GaN (10-10) slab with every top Ga bonded to one F and every top N to one H, after 2.0 N/nm² were exchanged, each N for 3 F, 0.99 nm^2 surface supercell by r2SCAN+rVV10 (remark: a rebuilt layer, which a real surface needn't reach) => highest occupied state of the slab's upper half relative to the vacuum level -8.87 eV, CBM of the slab's upper half vs. vacuum -5.93 eV
ordered Hf₀.₅Zr₀.₅O₂ (space group Pc), pair made of zirconium-site aluminum and zirconium-site lanthanum, polar orthorhombic phase, Hf and Zr in alternate (001) planes, charge -1, spin 1/2, about C1 symmetry, nucleus: Zr with 7 O at 2.06 to 2.22 Å, 2.15 Å from the atom with the most spin by PBEsol on HSE06 geometries (remark: this charge is never the stable one; the isotropic part is numerically unsure by about 3 MHz; the isotropic part lacks core polarization) => ⁹¹Zr isotropic hyperfine coupling constant 6.10 MHz